Calculated properties

Formula; Case; Method; Remark; Energy barrier of the proposed pathway from the adsorbed reactant [eV]
ligand detachment from adsorbed Rh(cyclo[CCHCHCHCH])(cod) to form Rh(cod)* and cyclo[CCHCHCHCH]* on Rh(211); cod: 1,5-cyclooctadiene; r²SCAN+rVV10//rev-vdW-DF2; "the same calculation in rev-vdW-DF2 missed its lab check; no saddle, and the path may rise further; the slab's lower magnetic state isn't used"; 0.55